DFT results

Compound  Case  Theory  Remark  Thermochemical threshold energy at 0 K [eV]
gas-phase EI fragmentation pathway RuO₂(OH) + e⁻ → RuO(OH) + O⁺ + 2e⁻  -  ωB97M-V//ωB97X-D3(BJ)  not checked against measurements; a ground state's spin is unsure  18.16
gas-phase dissociative ionization e⁻ + Mo(tBu)Cl5 → Mo(tBu)Cl4⁺ (as loosely held pieces) + Cl + 2 e⁻  -  r2SCAN-D4//ωB97X-D3(BJ)  not checked against measurements; the neutral has a lower form  8.65
gas-phase dissociative electron attachment e⁻ + GePhCl3 → GePhCl2⁻ + Cl  -  r2SCAN-D4//ωB97X-D3(BJ)  not checked against measurements  0.98
the gas-phase ion-pair formation e⁻ + SiHFCl2 → SiHFCl⁺ + Cl⁻ + e⁻  -  PBE0-D3(BJ)//ωB97X-D3(BJ)  not checked against measurements  9.38
the gas-phase dissociative ionization e⁻ + AlFBr2 → AlFBr + Br⁺ + 2 e⁻  -  B2GP-PLYP-D3(BJ)//ωB97X-D3(BJ)  not checked against measurements  15.85
gas-phase dissociative electron attachment e⁻ + Sn(iPr)(NMe2) → Sn(NMe2) + iPr⁻  -  PBE0-D3(BJ)//ωB97X-D3(BJ)  not checked against measurements  2.36
dissociative electron capture by gaseous LaO(OH) to give La(OH)⁻ and atomic oxygen  -  PBE0-D3(BJ)//ωB97X-D3(BJ)  not checked against measurements  6.58
gas-phase dissociative ionization e⁻ + Ti(SiMe3)Cl3 → Ti(SiMe3)Cl2⁺ (rearranged) + Cl + 2 e⁻  -  r2SCAN-D4//ωB97X-D3(BJ)  not checked against measurements; a ground state's spin is unsure  11.54
gas-phase ion-pair formation e⁻ + Al(vinyl)2 → Al(vinyl)⁺ + C2H3⁻ + e⁻  -  PBE0-D3(BJ)//ωB97X-D3(BJ)  not checked against measurements  9.48
the gas-phase dissociative ionization e⁻ + CH2(SiMe3)2 → CH2SiMe3 + SiMe3⁺ + 2 e⁻  parent molecule: bis(trimethylsilyl)methane  ωB97M-V//ωB97X-D3(BJ)  not checked against measurements  10.08
dissociative electron capture by gaseous GeH₂Cl to give GeH₂ + Cl⁻  -  PBE0-D3(BJ)//ωB97X-D3(BJ)  not checked against measurements  -0.38
the gas-phase dissociative electron attachment e⁻ + NHSiMe3 → (CH3)2SiNH + CH3⁻  parent molecule: trimethylsilylaminyl radical  r2SCAN-D4//ωB97X-D3(BJ)  not checked against measurements  1.89
gas-phase dissociative electron attachment e⁻ + SiMe3(NMe2) → SiMe3⁻ + NMe2  -  r2SCAN-D4//ωB97X-D3(BJ)  not checked against measurements  3.01
reaction BrF(g) + e⁻ → Br⁺(g) + F⁻(g) + e⁻  -  PBE0-D3(BJ)//ωB97X-D3(BJ)  not checked against measurements  10.99
gas-phase dissociative ionization e⁻ + GaMe2(hfac) → GaMe2 + hfac⁺ (rearranged) + 2 e⁻  hfac: hexafluoroacetylacetonato  r2SCAN-D4//ωB97X-D3(BJ)  not checked against measurements  14.91
gas-phase EI fragmentation pathway MoHF₂ + e⁻ → MoHF + F⁺ + 2e⁻  -  r2SCAN-D4//ωB97X-D3(BJ)  not checked against measurements  22.89
gas-phase DEA reaction e⁻ + ZnH → Zn + H⁻  -  ωB97M-V//ωB97X-D3(BJ)  not checked against measurements  0.14
the gas-phase dissociative ionization e⁻ + MoO(OH) → MoO⁺ + OH + 2 e⁻  -  r2SCAN-D4//ωB97X-D3(BJ)  not checked against measurements; a ground state's spin is unsure  12.56
the gas-phase dissociative ionization e⁻ + NHEt → C2H5 + NH⁺ + 2 e⁻  parent molecule: ethylaminyl radical  B2GP-PLYP-D3(BJ)//ωB97X-D3(BJ)  not checked against measurements; a ground state's spin is unsure  16.77
gas-phase ion-pair formation e⁻ + Hguan → guan⁺ (rearranged) + H⁻ + e⁻  parent molecule: N,N'-diisopropyl-N'',N''-dimethylguanidine, guan: the neutral radical of the N,N'-diisopropyl-2-dimethylamidoguanidinato ligand  B2GP-PLYP-D3(BJ)//ωB97X-D3(BJ)  not checked against measurements  8.91
the gas-phase dissociative electron attachment e⁻ + Si(O)Me2 → Si(O)Me⁻ + CH3  -  PBE0-D3(BJ)//ωB97X-D3(BJ)  not checked against measurements  1.78
gas-phase dissociative ionization e⁻ + SiH3(OMe) → SiH2(OMe) + H⁺ + 2 e⁻  -  B2GP-PLYP-D3(BJ)//ωB97X-D3(BJ)  not checked against measurements  17.42
the gas-phase dissociative ionization e⁻ + Al(vinyl)3 → Al(vinyl)2⁺ + C2H3 + 2 e⁻  -  CCSD(T)//ωB97X-D3(BJ)  not checked against measurements  10.27
dissociative ionization of gas-phase AlHBr by electron impact to give AlH⁺ + Br + 2e⁻  -  CCSD(T)//ωB97X-D3(BJ)  not checked against measurements  11.19